Ga2GeS4 (Cccm) by r²SCAN (remark: has imaginary modes) → most imaginary phonon frequency -131 cm-1, highest phonon frequency 413 cm-1
BeO₄Y₂ (Pnma), at 300 K by r²SCAN → cubic forces at classical thermal displacements percent of harmonic 14, four phonon percent of heat carrying phonons scattering 16, tunnelling percent of conductivity 13
BiRhTe (P2₁3) by r²SCAN (remark: without LO-TO splitting) → highest zone-center phonon 197 cm-1
2H-copper indium oxide (P6₃/mmc), hole transport by r²SCAN + SOC (remark: The undoped crystal's own electrons and holes change the coefficient by 10 μV/K or more up to 10¹⁹ per cm³ at 600 K and up to 10²⁰ at 900 K, and the second set's often at heavier doping and lower temperature too. Those values, of which some even have their sign reversed, hang on the gap, and on giving electrons and holes the same relaxation time. r2SCAN usually makes a gap too narrow. HSE06 gives these bands a gap of 1.68 eV) → Seebeck coefficient at 600 K (doping 1e+18 per cm³) 249 μV/K, Seebeck coefficient at 600 K (doping 1e+19 per cm³) 648 μV/K, Seebeck coefficient at 600 K (doping 1e+20 per cm³) 463 μV/K, Seebeck coefficient at 600 K (doping 1e+21 per cm³) 262 μV/K